Q: What does r²SCAN+D3(BJ) give for ordered Bi₄Se₀.₅S₂.₅ [C2/m, #12]?
A: The density of states within about 0.4 eV of the Fermi energy is 0.181 states/eV per atom.